Hf2Sb [I4/mmm, #139]; r2SCAN meta-GGA; Drude plasma energy ħΩ_p: 3.21 eV; Fermi-surface rms average of v_F: 4.27 ×10⁵ m/s; figure of merit ρ_0λ: 22.1 ×10⁻¹⁶ Ω m²; plasma frequency along the direction where it is lowest: 3.10 eV; largest principal plasma frequency: 3.41 eV; product of resistivity and electron mean free path along the most favourable axis: 20.4 ×10⁻¹⁶ Ω m²
CsCeFeSe3 [Cmcm, #63]; r²SCAN+rVV10; Drude plasma energy ħΩ_p: 0.37 eV; Fermi-surface rms average of v_F: 1.09 ×10⁵ m/s; figure of merit ρ_0λ: 499 ×10⁻¹⁶ Ω m²; plasma frequency along the direction where it is lowest: 0.02 eV; largest principal plasma frequency: 0.54 eV; product of resistivity and electron mean free path along the most favourable axis: 302 ×10⁻¹⁶ Ω m²
nickel polonide [P63/mmc, #194]; r2SCAN meta-GGA; Drude plasma energy ħΩ_p: 6.14 eV; Fermi-surface rms average of v_F: 6.71 ×10⁵ m/s; figure of merit ρ_0λ: 9.27 ×10⁻¹⁶ Ω m²; plasma frequency along the direction where it is lowest: 5.94 eV; largest principal plasma frequency: 6.53 eV; product of resistivity and electron mean free path along the most favourable axis: 7.83 ×10⁻¹⁶ Ω m²
ScCo2AlC [Cmcm, #63]; r2SCAN meta-GGA; Drude plasma energy ħΩ_p: 3.24 eV; Fermi-surface rms average of v_F: 3.06 ×10⁵ m/s; figure of merit ρ_0λ: 15.0 ×10⁻¹⁶ Ω m²; plasma frequency along the direction where it is lowest: 2.75 eV; largest principal plasma frequency: 3.55 eV; product of resistivity and electron mean free path along the most favourable axis: 12.6 ×10⁻¹⁶ Ω m²
Ba2ScAg3Bi4 [P-4m2, #115]; r²SCAN+rVV10; Drude plasma energy ħΩ_p: 3.50 eV; Fermi-surface rms average of v_F: 5.68 ×10⁵ m/s; figure of merit ρ_0λ: 31.5 ×10⁻¹⁶ Ω m²; plasma frequency along the direction where it is lowest: 0.92 eV; largest principal plasma frequency: 4.24 eV; product of resistivity and electron mean free path along the most favourable axis: 22.6 ×10⁻¹⁶ Ω m²
MgIr6Si4 [P-6m2, #187]; r2SCAN meta-GGA; Drude plasma energy ħΩ_p: 3.41 eV; Fermi-surface rms average of v_F: 4.99 ×10⁵ m/s; figure of merit ρ_0λ: 22.0 ×10⁻¹⁶ Ω m²; plasma frequency along the direction where it is lowest: 3.37 eV; largest principal plasma frequency: 3.47 eV; product of resistivity and electron mean free path along the most favourable axis: 21.6 ×10⁻¹⁶ Ω m²
YSc2Cu4Ge4 [Immm, #71]; r2SCAN meta-GGA; Drude plasma energy ħΩ_p: 3.11 eV; Fermi-surface rms average of v_F: 5.72 ×10⁵ m/s; figure of merit ρ_0λ: 30.6 ×10⁻¹⁶ Ω m²; plasma frequency along the direction where it is lowest: 2.45 eV; largest principal plasma frequency: 3.66 eV; product of resistivity and electron mean free path along the most favourable axis: 24.3 ×10⁻¹⁶ Ω m²
SrRh6Ge3Si [P-6m2]; r2SCAN meta-GGA; Drude plasma energy ħΩ_p: 3.16 eV; Fermi-surface rms average of v_F: 3.81 ×10⁵ m/s; figure of merit ρ_0λ: 21.5 ×10⁻¹⁶ Ω m²; plasma frequency along the direction where it is lowest: 3.10 eV; largest principal plasma frequency: 3.27 eV; product of resistivity and electron mean free path along the most favourable axis: 21.3 ×10⁻¹⁶ Ω m²
MnCu5Al6 [Immm, #71]; r2SCAN meta-GGA; Drude plasma energy ħΩ_p: 5.41 eV; Fermi-surface rms average of v_F: 8.20 ×10⁵ m/s; figure of merit ρ_0λ: 14.9 ×10⁻¹⁶ Ω m²; plasma frequency along the direction where it is lowest: 4.91 eV; largest principal plasma frequency: 5.79 eV; product of resistivity and electron mean free path along the most favourable axis: 13.0 ×10⁻¹⁶ Ω m²
Sc2Mg2Ag2AuIn [P-4m2, #115]; r2SCAN meta-GGA; Drude plasma energy ħΩ_p: 4.52 eV; Fermi-surface rms average of v_F: 5.66 ×10⁵ m/s; figure of merit ρ_0λ: 14.8 ×10⁻¹⁶ Ω m²; plasma frequency along the direction where it is lowest: 4.22 eV; largest principal plasma frequency: 4.66 eV; product of resistivity and electron mean free path along the most favourable axis: 13.9 ×10⁻¹⁶ Ω m²
LaAu5Si2 [Immm, #71]; r2SCAN meta-GGA; Drude plasma energy ħΩ_p: 4.75 eV; Fermi-surface rms average of v_F: 7.33 ×10⁵ m/s; figure of merit ρ_0λ: 16.6 ×10⁻¹⁶ Ω m²; plasma frequency along the direction where it is lowest: 4.55 eV; largest principal plasma frequency: 5.05 eV; product of resistivity and electron mean free path along the most favourable axis: 14.9 ×10⁻¹⁶ Ω m²
orthorhombic dimanganese boride; r2SCAN meta-GGA; Drude plasma energy ħΩ_p: 1.42 eV; Fermi-surface rms average of v_F: 1.82 ×10⁵ m/s; figure of merit ρ_0λ: 50.8 ×10⁻¹⁶ Ω m²; plasma frequency along the direction where it is lowest: 0.84 eV; largest principal plasma frequency: 1.78 eV; product of resistivity and electron mean free path along the most favourable axis: 34.8 ×10⁻¹⁶ Ω m²
Sr2Pd3AgZn4 [P-4m2, #115]; r2SCAN meta-GGA; Drude plasma energy ħΩ_p: 4.77 eV; Fermi-surface rms average of v_F: 6.93 ×10⁵ m/s; figure of merit ρ_0λ: 15.7 ×10⁻¹⁶ Ω m²; plasma frequency along the direction where it is lowest: 3.42 eV; largest principal plasma frequency: 5.32 eV; product of resistivity and electron mean free path along the most favourable axis: 12.9 ×10⁻¹⁶ Ω m²
LaNi2Si [R-3m, #166]; r2SCAN meta-GGA; Drude plasma energy ħΩ_p: 4.90 eV; Fermi-surface rms average of v_F: 5.37 ×10⁵ m/s; figure of merit ρ_0λ: 11.9 ×10⁻¹⁶ Ω m²; plasma frequency along the direction where it is lowest: 3.16 eV; largest principal plasma frequency: 5.57 eV; product of resistivity and electron mean free path along the most favourable axis: 9.42 ×10⁻¹⁶ Ω m²
AgAu3Zn6 [P21/m, #11]; r2SCAN meta-GGA; Drude plasma energy ħΩ_p: 7.32 eV; Fermi-surface rms average of v_F: 11.2 ×10⁵ m/s; figure of merit ρ_0λ: 10.8 ×10⁻¹⁶ Ω m²; plasma frequency along the direction where it is lowest: 6.65 eV; largest principal plasma frequency: 8.15 eV; product of resistivity and electron mean free path along the most favourable axis: 9.04 ×10⁻¹⁶ Ω m²
Y7Ge3N2 [Cmmm, #65]; r2SCAN meta-GGA; Drude plasma energy ħΩ_p: 3.25 eV; Fermi-surface rms average of v_F: 4.33 ×10⁵ m/s; figure of merit ρ_0λ: 20.5 ×10⁻¹⁶ Ω m²; plasma frequency along the direction where it is lowest: 3.02 eV; largest principal plasma frequency: 3.47 eV; product of resistivity and electron mean free path along the most favourable axis: 17.7 ×10⁻¹⁶ Ω m²
Mg3InGa3 [C2/m]; r2SCAN meta-GGA; Drude plasma energy ħΩ_p: 4.36 eV; Fermi-surface rms average of v_F: 6.58 ×10⁵ m/s; figure of merit ρ_0λ: 18.1 ×10⁻¹⁶ Ω m²; plasma frequency along the direction where it is lowest: 3.69 eV; largest principal plasma frequency: 5.05 eV; product of resistivity and electron mean free path along the most favourable axis: 14.0 ×10⁻¹⁶ Ω m²
Ca2AuZn3Al4 [P-4m2, #115]; r2SCAN meta-GGA; Drude plasma energy ħΩ_p: 5.94 eV; Fermi-surface rms average of v_F: 8.61 ×10⁵ m/s; figure of merit ρ_0λ: 12.3 ×10⁻¹⁶ Ω m²; plasma frequency along the direction where it is lowest: 5.41 eV; largest principal plasma frequency: 6.19 eV; product of resistivity and electron mean free path along the most favourable axis: 11.2 ×10⁻¹⁶ Ω m²
La3Ir2 [R-3c, #167]; r2SCAN meta-GGA; Drude plasma energy ħΩ_p: 2.64 eV; Fermi-surface rms average of v_F: 4.42 ×10⁵ m/s; figure of merit ρ_0λ: 32.5 ×10⁻¹⁶ Ω m²; plasma frequency along the direction where it is lowest: 2.52 eV; largest principal plasma frequency: 2.88 eV; product of resistivity and electron mean free path along the most favourable axis: 28.8 ×10⁻¹⁶ Ω m²
HfZr8 [I4/mmm, #139]; r2SCAN meta-GGA; Drude plasma energy ħΩ_p: 5.50 eV; Fermi-surface rms average of v_F: 4.38 ×10⁵ m/s; figure of merit ρ_0λ: 7.60 ×10⁻¹⁶ Ω m²; plasma frequency along the direction where it is lowest: 5.42 eV; largest principal plasma frequency: 5.65 eV; product of resistivity and electron mean free path along the most favourable axis: 7.10 ×10⁻¹⁶ Ω m²
CaSc3Rh4 [R-3m, #166]; r2SCAN meta-GGA; Drude plasma energy ħΩ_p: 5.21 eV; Fermi-surface rms average of v_F: 7.39 ×10⁵ m/s; figure of merit ρ_0λ: 14.3 ×10⁻¹⁶ Ω m²; plasma frequency along the direction where it is lowest: 5.13 eV; largest principal plasma frequency: 5.36 eV; product of resistivity and electron mean free path along the most favourable axis: 13.7 ×10⁻¹⁶ Ω m²
TaRh2Cu [Fm-3m, #225]; r2SCAN meta-GGA; Drude plasma energy ħΩ_p: 3.48 eV; Fermi-surface rms average of v_F: 5.24 ×10⁵ m/s; figure of merit ρ_0λ: 23.4 ×10⁻¹⁶ Ω m²
LaAg3Al2 [Cmcm]; r2SCAN meta-GGA; Drude plasma energy ħΩ_p: 3.50 eV; Fermi-surface rms average of v_F: 4.77 ×10⁵ m/s; figure of merit ρ_0λ: 20.3 ×10⁻¹⁶ Ω m²; plasma frequency along the direction where it is lowest: 3.25 eV; largest principal plasma frequency: 3.83 eV; product of resistivity and electron mean free path along the most favourable axis: 16.3 ×10⁻¹⁶ Ω m²
ScIrIn2 [Cmcm, #63]; r2SCAN meta-GGA; Drude plasma energy ħΩ_p: 4.32 eV; Fermi-surface rms average of v_F: 5.51 ×10⁵ m/s; figure of merit ρ_0λ: 15.4 ×10⁻¹⁶ Ω m²; plasma frequency along the direction where it is lowest: 3.89 eV; largest principal plasma frequency: 4.95 eV; product of resistivity and electron mean free path along the most favourable axis: 12.1 ×10⁻¹⁶ Ω m²
Mg3Ni4As4 [Immm, #71]; r2SCAN meta-GGA; Drude plasma energy ħΩ_p: 3.56 eV; Fermi-surface rms average of v_F: 4.13 ×10⁵ m/s; figure of merit ρ_0λ: 16.8 ×10⁻¹⁶ Ω m²; plasma frequency along the direction where it is lowest: 2.56 eV; largest principal plasma frequency: 4.19 eV; product of resistivity and electron mean free path along the most favourable axis: 12.3 ×10⁻¹⁶ Ω m²
Sr2Pt6GaGe [C2/m, #12]; r2SCAN meta-GGA; Drude plasma energy ħΩ_p: 3.18 eV; Fermi-surface rms average of v_F: 5.22 ×10⁵ m/s; figure of merit ρ_0λ: 27.9 ×10⁻¹⁶ Ω m²; plasma frequency along the direction where it is lowest: 2.38 eV; largest principal plasma frequency: 3.65 eV; product of resistivity and electron mean free path along the most favourable axis: 23.0 ×10⁻¹⁶ Ω m²
Bi2Pd3RhO8 [P-1, #2]; r2SCAN meta-GGA; Drude plasma energy ħΩ_p: 2.10 eV; Fermi-surface rms average of v_F: 2.85 ×10⁵ m/s; figure of merit ρ_0λ: 37.2 ×10⁻¹⁶ Ω m²; plasma frequency along the direction where it is lowest: 0.77 eV; largest principal plasma frequency: 3.38 eV; product of resistivity and electron mean free path along the most favourable axis: 16.7 ×10⁻¹⁶ Ω m²
SrTa4S8 [P-1, #2]; r²SCAN+rVV10; Drude plasma energy ħΩ_p: 2.35 eV; Fermi-surface rms average of v_F: 3.44 ×10⁵ m/s; figure of merit ρ_0λ: 32.0 ×10⁻¹⁶ Ω m²; plasma frequency along the direction where it is lowest: 0.36 eV; largest principal plasma frequency: 3.22 eV; product of resistivity and electron mean free path along the most favourable axis: 17.4 ×10⁻¹⁶ Ω m²
La3Pd20Ge6 [Fm-3m, #225]; r2SCAN meta-GGA; Drude plasma energy ħΩ_p: 3.04 eV; Fermi-surface rms average of v_F: 4.05 ×10⁵ m/s; figure of merit ρ_0λ: 23.1 ×10⁻¹⁶ Ω m²
Ni7Pd5 [C2/m]; r2SCAN meta-GGA; Drude plasma energy ħΩ_p: 5.26 eV; Fermi-surface rms average of v_F: 3.83 ×10⁵ m/s; figure of merit ρ_0λ: 9.45 ×10⁻¹⁶ Ω m²; plasma frequency along the direction where it is lowest: 4.46 eV; largest principal plasma frequency: 6.19 eV; product of resistivity and electron mean free path along the most favourable axis: 6.25 ×10⁻¹⁶ Ω m²
CeRu2Al10 [Cmcm, #63]; r2SCAN meta-GGA; Drude plasma energy ħΩ_p: 1.25 eV; Fermi-surface rms average of v_F: 2.02 ×10⁵ m/s; figure of merit ρ_0λ: 71.4 ×10⁻¹⁶ Ω m²; plasma frequency along the direction where it is lowest: 1.17 eV; largest principal plasma frequency: 1.34 eV; product of resistivity and electron mean free path along the most favourable axis: 63.4 ×10⁻¹⁶ Ω m²
TiPd4Cu [C2/m, #12]; r2SCAN meta-GGA; Drude plasma energy ħΩ_p: 4.03 eV; Fermi-surface rms average of v_F: 4.74 ×10⁵ m/s; figure of merit ρ_0λ: 15.4 ×10⁻¹⁶ Ω m²; plasma frequency along the direction where it is lowest: 3.25 eV; largest principal plasma frequency: 4.81 eV; product of resistivity and electron mean free path along the most favourable axis: 12.1 ×10⁻¹⁶ Ω m²